Calculated properties

Sb2Se2Te [R3m], +1.2% shear strain between [11-20] and [0001] / HSE06+D3 / calculated direct band gap 0.651 eV / E(ε) − E(0) 0.016 meV atom⁻¹ / shear stress 0.186 GPa
RaSrSTe [R3m], using the BaSrSTe cell parameters / HSE06 / elastic constant C$_{13}$ 34.23 GPa / elastic constant C$_{33}$ 68.13 GPa / elastic constant C$_{44}$ 34.45 GPa / Poisson's ratio from the Hill-averaged bulk and shear moduli 0.275 / polycrystalline longitudinal sound velocity 3.676 km s⁻¹ / transverse acoustic velocity v$_T$ in polycrystalline form 2.047 km s⁻¹
BaPtGe [P2$_1$3], biaxial ε$_∥$ = -2%, (001) plane / PBEsol / mean density of states in a window of roughly ±0.4 eV centred on E$_F$ 0.291 states/eV per atom / E(ε) − E(0) 5.490 meV atom⁻¹ / average in-plane stress (tensile positive) -1.655 GPa
TmMn2Ge2 [I4/mmm] / HSE06 / magnetization M 1.9 μ_B/atom
TaRhNi$_2$ [P4/mmm] / r2SCAN / bulk modulus 255 GPa
SbPS [P4/nmm] / rVV10 / mean atomic volume 21 A^3/atom
Mn2CP2O2 [C2/m] / rev-vdW-DF2 / mean atomic volume 13 A^3/atom
SrCaO2 [R-3m], +1% biaxial strain in the (0001) plane / HSE06 / calculated electronic band gap 4.9 eV
La$_3$SnN$_2$ [I4/mmm] / SCAN / mean density of states in a window of roughly ±0.2 eV centred on E$_F$ 0.515 states/eV per atom
C$_3$H$_5$N$_3$O$_8$ [Cmc2$_1$] / SevenNet-l3i5+D3(BJ) (machine-learned potential) / ΔE$_f$ -0.3 eV atom⁻¹
zinc metastannate [Amm2] / SevenNet-0 (machine-learned potential) / polycrystalline shear modulus in the Voigt-Reuss-Hill approximation 23.55 GPa / VRH Young's modulus 64.26 GPa / Poisson's ratio from the Hill-averaged bulk and shear moduli 0.364 / polycrystalline longitudinal sound velocity 4.980 km s⁻¹ / transverse acoustic velocity v$_T$ in polycrystalline form 2.300 km s⁻¹ / Debye temperature from elastic constants 298.2 K
TlGeTe$_3$ [P-31m] / r²SCAN+rVV10 / mean density of states in a window of roughly ±0.2 eV centred on E$_F$ 0.367 states/eV per atom
C18H10Br2O2S2 [P21/c] / r²SCAN+D3(BJ) / theoretical density 2.036 g/cc / mean nearest-neighbour distance 1.275 Å / unit-cell parameter a 4.828 Å / cell length b 16.06 Å / lattice parameter c 10.24 Å / interaxial angle β in the conventional cell 97.83 degrees
Hf5AgIn4 [P4/mmm] / SOGGA / mean atomic volume 20 A^3/atom
Ag3NbS3Se [R3m] / HSE06 / theoretical density 4.222 g/cc / mean nearest-neighbour distance 2.416 Å / unit-cell parameter a 8.796 Å / lattice parameter c 10.42 Å / avg. NN distance at the Ag site (6 neighbors) 2.744 Å
CrIBr$_2$ [C2], AFM stacking of FM (100) layers / HSE12 (remark: doubtful: it includes the strain energy of another functional's geometry) / total energy with respect to the ferromagnetically initialized calculation 13.83 meV per Cr atom
KAuH3 [I4/mmm] / vdW-DF2 (remark: without LO-TO splitting) / highest Γ-point phonon frequency 1889 cm⁻¹
VCoGe [Pnma] / LDA (remark: doubtful: the average over energy may be far from the value at the Fermi level itself, and can even change the other way) / mean density of states in a window of roughly ±0.4 eV centred on E$_F$ 0.923 states/eV per atom
V$_2$Ir$_3$Cd [P4/mmm] / PBEsol / mean atomic volume 14 A^3/atom
ordered K0.5Rb2.5AgBr2 [#12], -2.25% uniaxial strain parallel to [100] / MACE-MPA-0 (machine-learned potential) / E(ε) − E(0) 0.676 meV atom⁻¹ / applied uniaxial stress (σ > 0 for tension) -0.213 GPa
CuCdHgGaS$_4$ [I-4] / PBEsol / mean atomic volume 21 A^3/atom
Mg2ZrCu4Ge [P4/mmm] / SOGGA / ΔE$_f$ 0.0 eV atom⁻¹
BaScGeF [P4/nmm] / r2SCAN / calculated electronic band gap 0.9 eV
HfCr2N [Immm] / PBEsol (remark: doubtful) / ΔE$_f$ -0.4 eV atom⁻¹